MACE-MPA-0 (machine-learned potential) predicts that zinc-blende AlAs (F-43m) (-3% uniaxial strain along [111]) has an elastic strain energy of 8.111 meV per atom and a uniaxial normal stress (compression negative) of -3.649 GPa.